Computed values

PBE0-D3(BJ)//ωB97X-D3(BJ) gives the appearance of F⁺ from gaseous SnF3Cl under electron impact (co-products: SnF2Cl + 2 e⁻) (remark: not checked against measurements) a reaction threshold energy from thermochemistry at 0 K of 21.83 eV.

r²SCAN-D4//ωB97X-D3(BJ) predicts that the gas-phase dissociative ionization e⁻ + SbPhCl2 → SbPhCl + Cl⁺ + 2 e⁻ (remark: not checked against measurements) has a reaction threshold energy from thermochemistry at 0 K of 16.39 eV.

r²SCAN-D4//ωB97X-D3(BJ) predicts that the gas-phase ion-pair formation e⁻ + IrF3(OH) → IrF2(OH)⁺ + F⁻ + e⁻ (remark: not checked against measurements) has a reaction threshold energy from thermochemistry at 0 K of 10.41 eV.

ωB97M-V//ωB97X-D3(BJ) predicts that the gas-phase dissociative electron attachment e⁻ + Hf(OEt)3 → Hf(OEt)2 + OEt⁻ (remark: not checked against measurements) has a reaction threshold energy from thermochemistry at 0 K of 3.17 eV.

B2GP-PLYP-D3(BJ)//ωB97X-D3(BJ) predicts that the gas-phase dissociative ionization e⁻ + SiF3(NEtMe) → SiF3 + NEtMe⁺ (rearranged) + 2 e⁻ (remark: not checked against measurements) has a reaction threshold energy from thermochemistry at 0 K of 9.66 eV.

ωB97M-V//ωB97X-D3(BJ) gives the gas-phase dissociative ionization e⁻ + TaH3 → TaH2 + H⁺ + 2 e⁻ (remark: not checked against measurements; a ground state's spin is unsure) a reaction threshold energy from thermochemistry at 0 K of 16.66 eV.

r²SCAN-D4//ωB97X-D3(BJ) predicts that the gas-phase dissociative electron attachment e⁻ + GaH3(NMe3) → GaH2(NMe3) + H⁻ (remark: not checked against measurements) has a reaction threshold energy from thermochemistry at 0 K of 2.77 eV.

PBE0-D3(BJ)//ωB97X-D3(BJ) gives the electron-impact fragmentation of SnF2I gas into the cation SnFI⁺ and the atomic anion F⁻ (remark: not checked against measurements) a reaction threshold energy from thermochemistry at 0 K of 8.89 eV.